Compound  Space group  System  Functional  Remark  Result
F on S's site in free-standing monolayer WSSe (Janus 2H)  -  -  HSE  a charge is only barely stable  highest stable charge state 1 e; most negative stable charge state -1 e
GeSi3  P-4m2  Ta on Ge's site, an ordered alloy  HSE  this method missed its lab check  maximum stable charge state 1 e; lowest stable charge state -1 e
MgO  Fm-3m  interstitial Au  r²SCAN with HSE06 band edges  a further charge may be stable; a lower state may be missing  maximum stable charge state 3 e; lowest stable charge state -1 e
cubic strontium titanium oxide  Pm-3m  B incorporated on the O sublattice  r²SCAN with HSE06 band edges  -  maximum stable charge state 5 e; lowest stable charge state 0.00 e
ferroelectric LN  R3c  In incorporated on the Nb sublattice  r²SCAN with HSE06 band edges  the carriers may be the host's own; a charge may not be stable; a further charge may be stable  maximum stable charge state 4 e
rhombohedral yttrium oxyfluoride  R-3m  interstitial As atom  DD-RSH-CAM  a lower state may be missing; the guest may have taken a host atom's site; a further charge may be stable; this method missed its lab check  maximum stable charge state 5 e; lowest stable charge state -3 e
ferroelectric orthorhombic hafnium dioxide  -  interstitial Si atom  r²SCAN with HSE06 band edges  a lower state may be missing; a further charge may be stable  maximum stable charge state 4 e; lowest stable charge state -4 e
h-boron nitride  P63/mmc  Sc incorporated on the B sublattice  HSE  -  maximum stable charge state 1 e; lowest stable charge state -1 e
β-gallia  -  Ti incorporated on the Ga sublattice, on the 4i site with 6 O neighbours at a mean 2.00 Å  HSE  a further charge may be stable; this method missed its lab check  maximum stable charge state 1 e; lowest stable charge state 0.00 e
arsenic(III) selenide  C2/m  interstitial Ru atom  r²SCAN+rVV10 with HSE06 band edges  a lower state may be missing; a charge may not be stable; the guest may have taken a host atom's site; a further charge may be stable; this method missed its lab check  maximum stable charge state 3 e
LiNbO3-type lithium tantalate  -  Zn incorporated on the Li sublattice  r²SCAN with HSE06 band edges  a further charge may be stable; this method missed its lab check  maximum stable charge state 1 e; lowest stable charge state 0.00 e
indium(III) phosphide  -  Bi incorporated on the P sublattice  DD-RSH-CAM  -  maximum stable charge state 1 e; lowest stable charge state 0.00 e
HZO  P-1  As incorporated on the O sublattice, an ordered alloy, on the 2i site with 1 Hf + 2 Zr + 1 O neighbours at a mean 2.20 Å  HSE  a further charge may be stable; not checked against measurements  maximum stable charge state 5 e; lowest stable charge state -1 e
γ-indium monoselenide  R3m  interstitial As atom  r²SCAN+rVV10 with HSE06 band edges  a lower state may be missing  maximum stable charge state 1 e; lowest stable charge state -1 e
B-tantalum(V) oxide  C2/c  Br incorporated on the O sublattice, on the 4e site with 2 Ta neighbours at a mean 1.91 Å  HSE  a further charge may be stable; this method missed its lab check  maximum stable charge state 3 e; lowest stable charge state 0.00 e
2H-tungsten diselenide  P63/mmc  Ge incorporated on the Se sublattice  HSE  -  maximum stable charge state 0.00 e; lowest stable charge state -2 e